Simulation summary

According to DFT (PBEsol), the neutral point defect P_Cd (3-fold site) in KCd4P3 (R-3m) (under -3% of biaxial strain in the (0001) plane, 32-atom cell, from the pure elements) has an E_form of 1.31 eV.
According to PBE+D3(BJ), the neutral point defect V_C in wurtzite tin carbide (36-atom cell, Sn-rich) (remark: doubtful: it includes the strain energy of another functional's geometry) has an E_form of 2.19 eV.
According to DFT (PBEsol), the neutral point defect V_Zn (site 4 of 6) in Zn6SSe5 (P1) (24-atom cell, from the pure elements) has an E_form of 3.19 eV.
According to PET-MAD-S 1.6 (machine-learned potential), the neutral point defect C_i in ruthenium dioxide (P4_2/mnm) (24-atom cell, Ru-rich) has an E_form of 2.85 eV.
At the PET-OMat-S (machine-learned potential) level, the neutral point defect O_i in rutile-type silica (24-atom cell, Si-rich) shows an E_form of 9.39 eV.
According to DFT (r2SCAN), a neutral S-on-Se antisite in Cd2SSe (P4/mmm) (32-atom cell, from the pure elements) has an E_form of -0.22 eV.
At the DFT (PBEsol) level, the neutral point defect V_As (next to 1 Ga and 3 In) in ordered In0.6Ga0.4P0.6As0.4 (Cm) (30-atom cell, from the pure elements) shows an E_form of 1.89 eV.
At the DFT (PBEsol) level, the neutral point defect V_Hg in CdHgPI (Pmm2) (32-atom cell, from the pure elements) shows an E_form of 2.23 eV.